r2SCAN meta-GGA predicts that YPd7Ge2 [I4/mmm] has a 4d-projected local density of states at the Fermi level per eV per yttrium atom of 0.26, a 4d-projected local density of states at the Fermi level per eV per palladium atom of 0.14, a 4s-projected local density of states at the Fermi level per eV per germanium atom of 0.078 and a 4p-projected local density of states at the Fermi level per eV per germanium atom of 0.34.
r2SCAN meta-GGA predicts that intermetallic Sc5Ir2Sn4 [Pbam] has a 3d-projected local density of states at the Fermi level per eV per scandium atom of 0.43, a 5d-projected local density of states at the Fermi level per eV per iridium atom of 0.41, a 5s-projected local density of states at the Fermi level per eV per tin atom of 0.048 and a 5p-projected local density of states at the Fermi level per eV per tin atom of 0.23.